Calculated properties

Within DFT-PBEsol, CaLaAg2As2 (space group P-3m1) (on the lattice of CaLaPd2As2) is found to have a phonon-limited in-plane resistivity ρab at 300 K of 57.10 uOhm cm, a c-axis resistivity due to electron-phonon scattering at 300 K of 131.2 uOhm cm, an e-ph coupling constant of 0.428 and an electron mean free path (EMFP) at 300 K of 4.182 nm.
Within DFT-r2SCAN, AlB2-type BaGa2 (space group P6/mmm) is found to have a phonon-limited in-plane resistivity ρab at 300 K of 63.25 uOhm cm, a c-axis resistivity due to electron-phonon scattering at 300 K of 213.9 uOhm cm, an e-ph coupling constant of 0.520 and an electron mean free path (EMFP) at 300 K of 3.769 nm.
Within DFT-r2SCAN, SrCd2Ga2 (space group I4/mmm) is found to have a phonon-limited in-plane resistivity ρab at 300 K of 14.66 uOhm cm, a c-axis resistivity due to electron-phonon scattering at 300 K of 8.529 uOhm cm, an e-ph coupling constant of 0.341 and an electron mean free path (EMFP) at 300 K of 12.78 nm.
Ti2CuAl8 (space group P4/mmm) was studied in DFT-r2SCAN, where its phonon-limited in-plane resistivity ρab at 300 K equals 27.05 uOhm cm, its c-axis resistivity due to electron-phonon scattering at 300 K equals 32.25 uOhm cm, its e-ph coupling constant equals 0.430 and its electron mean free path (EMFP) at 300 K equals 5.329 nm.
SrIrCuZn (space group R3m) was studied in DFT-r2SCAN, where its phonon-limited in-plane resistivity ρab at 300 K equals 13.34 uOhm cm, its c-axis resistivity due to electron-phonon scattering at 300 K equals 56.79 uOhm cm, its e-ph coupling constant equals 0.266 and its electron mean free path (EMFP) at 300 K equals 10.11 nm.
MgHfSb (space group P4/nmm) was studied in DFT-r2SCAN, where its phonon-limited in-plane resistivity ρab at 300 K equals 10.73 uOhm cm, its c-axis resistivity due to electron-phonon scattering at 300 K equals 127.8 uOhm cm, its e-ph coupling constant equals 0.119 and its electron mean free path (EMFP) at 300 K equals 20.65 nm.
AlB2-type YB2 (space group P6/mmm) was studied in DFT-PBEsol, where its phonon-limited in-plane resistivity ρab at 300 K equals 11.96 uOhm cm, its c-axis resistivity due to electron-phonon scattering at 300 K equals 14.41 uOhm cm, its e-ph coupling constant equals 0.375 and its electron mean free path (EMFP) at 300 K equals 10.19 nm. Experiment gives it a resistivity of 39 μΩ cm (AlB2 type, single crystal, in the basal plane) and a resistivity of 39 μΩ cm (298 K).
Within DFT-PBEsol, W3Mo (space group P4/nmm) (on the lattice of Ta3Mo) is found to have a phonon-limited in-plane resistivity ρab at 300 K of 8.010 uOhm cm, a c-axis resistivity due to electron-phonon scattering at 300 K of 9.029 uOhm cm, an e-ph coupling constant of 0.337 and an electron mean free path (EMFP) at 300 K of 12.52 nm.
ScNi2P2 (space group I4/mmm) was studied in DFT-r2SCAN, where its phonon-limited in-plane resistivity ρab at 300 K equals 19.45 uOhm cm, its c-axis resistivity due to electron-phonon scattering at 300 K equals 12.94 uOhm cm, its e-ph coupling constant equals 0.242 and its electron mean free path (EMFP) at 300 K equals 10.53 nm.
TaNbRu4Rh2 (space group P4/mmm) was studied in DFT-r2SCAN, where its phonon-limited in-plane resistivity ρab at 300 K equals 13.38 uOhm cm, its c-axis resistivity due to electron-phonon scattering at 300 K equals 13.95 uOhm cm, its e-ph coupling constant equals 0.627 and its electron mean free path (EMFP) at 300 K equals 6.191 nm.
ZrTaV2Ge2 (space group P4mm) was studied in DFT-r2SCAN, where its phonon-limited in-plane resistivity ρab at 300 K equals 21.22 uOhm cm, its c-axis resistivity due to electron-phonon scattering at 300 K equals 55.46 uOhm cm, its e-ph coupling constant equals 0.272 and its electron mean free path (EMFP) at 300 K equals 7.471 nm.
Within DFT-r2SCAN, HfCuAl2 (space group P4/mmm) is found to have a phonon-limited in-plane resistivity ρab at 300 K of 12.64 uOhm cm, a c-axis resistivity due to electron-phonon scattering at 300 K of 9.803 uOhm cm, an e-ph coupling constant of 0.250 and an electron mean free path (EMFP) at 300 K of 13.39 nm.
TiPtAl2 (space group P4/mmm) (in the unit cell of TiNiAl2) was studied in DFT-r2SCAN, where its phonon-limited in-plane resistivity ρab at 300 K equals 15.72 uOhm cm, its c-axis resistivity due to electron-phonon scattering at 300 K equals 14.36 uOhm cm, its e-ph coupling constant equals 0.232 and its electron mean free path (EMFP) at 300 K equals 16.48 nm.
Ta2Co (space group I4/mcm) was studied in DFT-PBEsol, where its phonon-limited in-plane resistivity ρab at 300 K equals 38.42 uOhm cm, its c-axis resistivity due to electron-phonon scattering at 300 K equals 38.73 uOhm cm, its e-ph coupling constant equals 0.442 and its electron mean free path (EMFP) at 300 K equals 3.488 nm.
MgLaSn (space group P4/nmm) was studied in DFT-r2SCAN, where its phonon-limited in-plane resistivity ρab at 300 K equals 76.21 uOhm cm, its c-axis resistivity due to electron-phonon scattering at 300 K equals 138.2 uOhm cm, its e-ph coupling constant equals 0.484 and its electron mean free path (EMFP) at 300 K equals 3.262 nm.
Within DFT-r2SCAN, CaPdN (space group P42/mmc) is found to have a phonon-limited in-plane resistivity ρab at 300 K of 4.248 uOhm cm, a c-axis resistivity due to electron-phonon scattering at 300 K of 116.3 uOhm cm, an e-ph coupling constant of 0.121 and an electron mean free path (EMFP) at 300 K of 22.61 nm.
Ti3V3C4Si2 (space group P3m1) was studied in DFT-r2SCAN, where its phonon-limited in-plane resistivity ρab at 300 K equals 15.18 uOhm cm, its c-axis resistivity due to electron-phonon scattering at 300 K equals 58.40 uOhm cm, its e-ph coupling constant equals 0.289 and its electron mean free path (EMFP) at 300 K equals 11.14 nm.
Within DFT-r2SCAN, SrAg2Au (space group R3m) is found to have a phonon-limited in-plane resistivity ρab at 300 K of 11.08 uOhm cm, a c-axis resistivity due to electron-phonon scattering at 300 K of 35.50 uOhm cm, an e-ph coupling constant of 0.332 and an electron mean free path (EMFP) at 300 K of 12.87 nm.
Rh3Al (space group I4/mmm) (on the lattice of Ag3Al) was studied in DFT-r2SCAN, where its phonon-limited in-plane resistivity ρab at 300 K equals 163.7 uOhm cm, its c-axis resistivity due to electron-phonon scattering at 300 K equals 209.7 uOhm cm, its e-ph coupling constant equals 1.064 and its electron mean free path (EMFP) at 300 K equals 1.735 nm.
Within DFT-r2SCAN, Rh2PdGa (space group I4/mmm) is found to have a phonon-limited in-plane resistivity ρab at 300 K of 50.93 uOhm cm, a c-axis resistivity due to electron-phonon scattering at 300 K of 58.31 uOhm cm, an e-ph coupling constant of 0.846 and an electron mean free path (EMFP) at 300 K of 2.428 nm.
Within DFT-r2SCAN, RuCu4Al3 (space group P3m1) is found to have a phonon-limited in-plane resistivity ρab at 300 K of 36.19 uOhm cm, a c-axis resistivity due to electron-phonon scattering at 300 K of 35.72 uOhm cm, an e-ph coupling constant of 1.047 and an electron mean free path (EMFP) at 300 K of 5.308 nm.
Within DFT-PBEsol, Ni2SnSb (space group P-6m2) (+2.4% biaxial strain in the (0001) plane, other dimensions held) is found to have a phonon-limited in-plane resistivity ρab at 300 K of 6.701 uOhm cm, a c-axis resistivity due to electron-phonon scattering at 300 K of 17.15 uOhm cm, an e-ph coupling constant of 0.266 and an electron mean free path (EMFP) at 300 K of 12.45 nm.
TiAg2Sb (space group P4/mmm) was studied in DFT-r2SCAN, where its phonon-limited in-plane resistivity ρab at 300 K equals 18.88 uOhm cm, its c-axis resistivity due to electron-phonon scattering at 300 K equals 66.15 uOhm cm, its e-ph coupling constant equals 0.243 and its electron mean free path (EMFP) at 300 K equals 6.711 nm.
Within DFT-PBEsol, ZnAg6Al (space group P-6m2) (in the unit cell of MgAg6Al) is found to have a phonon-limited in-plane resistivity ρab at 300 K of 7.987 uOhm cm, a c-axis resistivity due to electron-phonon scattering at 300 K of 5.523 uOhm cm, an e-ph coupling constant of 0.324 and an electron mean free path (EMFP) at 300 K of 16.27 nm.